Simulation summary

| compound | system | functional | remark | E(0/-1) − E<sub>V</sub>, with E<sub>V</sub> of amorphous Al<sub>2</sub>O<sub>3</sub> [eV] | E(-1/-2) − E<sub>V</sub>, with E<sub>V</sub> of amorphous Al<sub>2</sub>O<sub>3</sub> [eV] |
|---|---|---|---|---|---|
| oxygen interstitial near the heterointerface of an amorphous Al<sub>2</sub>O<sub>3</sub> film on amorphous SiO<sub>2</sub> | 0.9 Å into the amorphous Al2O3 from interface 2, bonded to 4 Al at charge +2, bonded to 4 Al at charge -2 | TASK | one site in one model; a metastable level in HSE06; the glass itself may hold the carrier; the defect moves or rebonds away from this site; a charge may be bound only by the small cell; the same calculation in HSE06 missed its lab check | 0.54 | 0.41 |